Computed values

Crystal & Space group & System & Method & Result \\
\hline
(010) GaAlS$_{3}$ surface & Pnma & 3.6 Å thick film & HISS & theoretical smallest direct gap 4.278 eV \\
HfTiSnS6 & - & neutral Ti-site vacancy (V_Ti) in a sheet, 36 atoms/cell & DFT (r2SCAN) & ionization potential 6.6 eV \\
Rb$_{2}$TeO$_{2}$F$_{4}$ & - & (110) film, ~10 Å thick ({10-10} of the parent hexagonal lattice), outermost Rb replaced by K & HISS & theoretical smallest direct gap 6.091 eV \\
ordered In$_{0.4}$Al$_{0.6}$Sb & Cm & Hg on the In site, 1 out of 6 & PET-OMat-S (machine-learned potential) & ΔE$_{sub}$ 0.6 eV \\